{"formula": "monoclinic HfO2", "case": "Mg–Sc complex (Mg_{Hf}–Sc_{Hf}), charge 0, spin 1/2, about C1 symmetry, nucleus: Hf with 7 O at 2.05 to 2.31 Å, 3.12 Å from the atom with the most spin", "xc": "PBEsol on HSE06 geometries", "remark": "the isotropic part lacks core polarization", "Hf-177 isotropic HFCC [MHz]": -7.46, "¹⁷⁷Hf anisotropic hyperfine parameter b (A∥ = a + 2b) [MHz]": 0.28}